Q: What does r²SCAN give for interstitial O near the interface of HfO2 on Si(001) (0.9 Å into the amorphous HfO2 from interface 2, the lower (001) face of Si against HfO2, bonded to 1 Hf + 1 Si at charge 0, bonded to 1 Hf + 1 Si at charge -2, Fermi level at the VBM of Si, against O2 molecules) (remark: one site in one model; not checked against measurements)?
A: The defect formation energy in charge state -2 is -0.97 eV.

Task: estimate the HSE06 ΔSCF on r2SCAN geometries result for Pb on Zn's site in zinc-blende ZnSe (F-43m) (charge 0, atom: Zn with 4 Se at 2.43 to 2.46 Å, 4.1 Å from the defect) (remark: such values missed their lab check, which had only other elements).
Answer: Zn 2p core-level shift relative to the perfect crystal -0.01 eV

Task: estimate the HSE06 result for Bi at the Ga position in β-Ga2O3 (charge +1, spin 1/2, on the Ga site with 6 O at a mean 2.00 Å, about Cs symmetry, nucleus: O with 2 Ga at 1.86 to 1.97 Å and 1 Bi at 2.14 Å, 2.14 Å from the atom with the most spin, mean of 2 alike).
Answer: smallest-magnitude principal value of the ¹⁷O hyperfine tensor -39.7 MHz, ¹⁷O principal hyperfine coupling constant (middle by magnitude) -40.1 MHz, ¹⁷O HFC principal value Aii (greatest in magnitude) -121 MHz and core-polarization contribution to the ¹⁷O isotropic hyperfine coupling constant 22.3 MHz

Q: What does r²SCAN give for Al-substituted m-phase ZrO2 (P21/c), cation-site fraction 12.5%, compensating vacancies on 3.12% of the O sites, dopants clustered on neighbouring sites (Zr28Al4O62 supercell, zero stress) (remark: not checked against measurements)?
A: The energy relative to the polar orthorhombic Pca2_1 phase is -35.8 meV per formula unit.